Calculated properties

We ran PBE+D3 on cubic SrHg (Pm-3m, No. 221) (using the CaHg cell parameters) and found that its compression modulus is 66 GPa.

When Zr2CTl (P63/mmc) (on the lattice of Zr2CSn) is calculated with r2SCAN meta-GGA, the compression modulus is 143 GPa.

We ran PET-MAD-S 1.6 (machine-learned potential) on orthorhombic W3Mo2Si10 (Fmmm, No. 69) and found that its compression modulus is 198 GPa.

We ran DFT (PBE) on fluorite-type PtSn2 (Fm-3m) and found that its compression modulus is 88 GPa.

When AlBN2 (P3m1) is calculated with PET-OMAD-S (machine-learned potential), the compression modulus is 248 GPa.

We ran SevenNet-l3i5 (machine-learned potential) on rhombohedral HfVCSi (R3m, No. 160) (remark: doubtful: it relaxed to a cell whose proportions differ from the given one's by over 8%) and found that its compression modulus is 199 GPa.

When diamond cubic Si is calculated with PET-MAD-S 1.6 (machine-learned potential), the compression modulus is 87 GPa. In experiments on Si (Fd-3m), the bulk modulus is 97.9 GPa (298 K, adiabatic, Voigt-Reuss-Hill average).

When Li2MgMnPd4 (R-3m) is calculated with PET-OMat-S (machine-learned potential), the compression modulus is 92 GPa.

We ran PET-OMat-S (machine-learned potential) on cubic Pb2NiMoO6 (Fm-3m, No. 225) and found that its compression modulus is 139 GPa.

We ran MACE-MPA-0 (machine-learned potential) on orthorhombic Zr2MoWSi8 (C222, No. 21) and found that its compression modulus is 177 GPa.

When trigonal In3GaSe2S2 (P3m1, No. 156) is calculated with PET-MAD-S 1.6+D3(BJ) (machine-learned potential), the compression modulus is 32 GPa.

We ran PET-OMat-S (machine-learned potential) on trigonal SrAs2O6 (P-31m, No. 162) (using the CaAs2O6 cell parameters) and found that its compression modulus is 154 GPa.

When Li2PbTa2O7 (I4/mmm) is calculated with MACE-MPA-0 (machine-learned potential), the compression modulus is 114 GPa.

We ran PET-MAD-S 1.6 (machine-learned potential) on cubic SrCd4La (F-43m, No. 216) and found that its compression modulus is 51 GPa.

When orthorhombic NbMoSi4 (Cmmm, No. 65) is calculated with DFT (PBEsol), the compression modulus is 200 GPa.

When cubic Bi3GaBr3 (Pm-3m, No. 221) is calculated with DFT (PBE), the compression modulus is 37 GPa.

When zinc blende SiGe is calculated with vdW-DF-cx, the compression modulus is 74 GPa.

We ran PET-OMat-S (machine-learned potential) on MnPt2Ni9 (P4/mmm) and found that its compression modulus is 191 GPa.

We ran PET-OMat-S (machine-learned potential) on rhombohedral ScBiFe2O6 (R3, No. 146) and found that its compression modulus is 137 GPa.

We ran PET-MAD-S 1.6 (machine-learned potential) on PbSi2N4 (Pm) and found that its compression modulus is 151 GPa.

When cubic Mg7Nb (Fm-3m, No. 225) is calculated with DFT (PBE), the compression modulus is 51 GPa.

We ran DFT (PBEsol) on zinc blende ZnS and found that its compression modulus is 79 GPa. In experiments on ZnS (F-43m), the bulk modulus is 76.9 GPa (sphalerite).

We ran MACE-MPA-0 (machine-learned potential) on rhombohedral TiMoN2 (R-3m, No. 166) and found that its compression modulus is 278 GPa.

We ran WC on B1 InN (using the HfN cell parameters) and found that its compression modulus is 279 GPa. In the lab, unstrained InN (rocksalt, Fm-3m) shows a bulk modulus of 170 GPa.

When MgZn5O6 (Cm) is calculated with rigid-ion Morse (force field), the compression modulus is 145 GPa.

When tetragonal Ba2HfTe4 (I4/mmm, No. 139) is calculated with RPBE, the compression modulus is 38 GPa.

When hexagonal Mg5Co9As7 (P-6, No. 174) is calculated with PET-OMat-S (machine-learned potential), the compression modulus is 125 GPa.

When orthorhombic MnFePtPd (Pmmm, No. 47) is calculated with PET-OMat-S (machine-learned potential) (remark: not the ground state), the compression modulus is 143 GPa.

When trigonal YSc2N3 (P-3m1, No. 164) is calculated with PW91, the compression modulus is 180 GPa.

We ran PBEsol+D3 on SrCaS2 (P4/mmm) and found that its compression modulus is 58 GPa.

We ran MACE-MPA-0 (machine-learned potential) on rock-salt YSb (Fm-3m) and found that its compression modulus is 58 GPa. As measured, YSb (Fm-3m) has a bulk modulus of 58 GPa.

When austenitic Ni2MnGa is calculated with MACE-MPA-0 (machine-learned potential), the compression modulus is 159 GPa. In the lab, it shows a bulk modulus of 146 GPa (L2_1).